Computed values

| Formula | Space group | Case | Method | Remark | Result |
|---|---|---|---|---|---|
| chlorine interstitial (Cl_i) in amorphous In-Zn oxide with In:Zn = 1:2 | - | at a site where it rests at charge -1 as a chloride ion, with Cl bonded to Zn at 2.25 Å, Zn at 2.53 Å, In at 2.59 Å, Fermi level at the conduction band minimum, against ½Cl2 | DD-PBE0 | a learned potential made the glass; not checked against measurements; one site in one model | formation energy (charge -1) -0.54 eV |
| ruthenium aluminide | No. 221 | Zn diffusing by the vacancy mechanism, substituting for Al, as a complex with a vacant Al site | r2SCAN | not checked against measurements; a structure wasn't relaxed in its final electronic state; an upper bound; activation energies built on it missed their lab check | migration barrier (in all three dimensions) 3.44 eV; top of the highest hop in which the guest moves (above the lowest guest-vacancy pair) 3.39 eV |
| aqueous cleavage of the Si-H bond of Si(BH3⁻)(SiH3)(OH)-H (a cluster model of silicon with boron) by water | - | direct mechanism in pure water, no adduct, 3 extra explicit H2O | DLPNO-CCSD(T)/CBS//B3LYP-D4 plus ωB97M-V/SMD solvation | this method missed its lab check | Gibbs energy barrier at 25 °C (largest rise from the reactants or any minimum reached first) 163.7 kJ/mol; log10 of the Eyring rate per bond in s⁻¹ (25 °C, in pure water) -15.9 |
| diamond cubic Si | Fd-3m | Ta on Si's site, net spin 1 μB at charge 0 and 2 μB at charge -1 | HISS | such values missed their lab check | relaxation energy (charge 0, from the geometry of charge -1) 0.03 eV; Huang Rhys factor (charge 0, from the geometry of charge -1) 1.2; effective phonon energy (charge 0, along the 0/-1 configuration coordinate) 28 meV; relaxation energy (charge -1, from the geometry of charge 0) 0.03 eV; Huang Rhys factor (charge -1, from the geometry of charge 0) 1.3; effective phonon energy (charge -1, along the 0/-1 configuration coordinate) 28 meV |
| bare TiN(100) | - | reaction HfCl4 → HfCl3* + Cl* at a full inhibitor layer of butanal (bound by butanal → C4H7O* + ½ H2; 5.6 per nm²), less one molecule per cell,, 1.78 nm² cell | optB88-vdW//r2SCAN+rVV10 | not checked against measurements; other bonds change too | reaction energy (from the separated reactants to the adsorbed products) -1.69 eV |
| gas-phase dissociative electron attachment e⁻ + ZrCpCl2 → ZrCl2 + Cp⁻ | - | - | r2SCAN-D4//ωB97X-D3(BJ) | not checked against measurements | thermochemical threshold energy at 0 K 2.89 eV |
| α-quartz silica | - | complex of P incorporated on the Si sublattice and B incorporated on the Si sublattice (P$_{\mathrm{Si}}$–B$_{\mathrm{Si}}$), charge -1, spin 1/2, about C1 symmetry, nucleus: Si with 4 O at 1.60 to 1.63 Å, 3.13 Å from the atom with the most spin | DD-PBE0 on HSE06 geometries | this charge is never the stable one; the isotropic part lacks core polarization | isotropic ²⁹Si hyperfine coupling a -8.40 MHz; axial ²⁹Si hyperfine coupling b (A∥ = a + 2b) -2.16 MHz |
| reaction TiBr4(g) + 9/2 SiH2Cl2(g) → TiSi(s) + 3 SiHCl3(g) + 1/2 SiBr2(g) + 3/2 H2(g) + 3 HBr(g) | - | - | ωB97M(2) with measured sublimation enthalpies and rev-vdW-DF2's formation energy of the solid | the same calculation in ωB97M-V missed its lab check | reaction enthalpy at 298 K 2.51 eV |